Computed values

1. anatase TiO2 [I41/amd]: MS0 median ħω of optical transitions 6.087 eV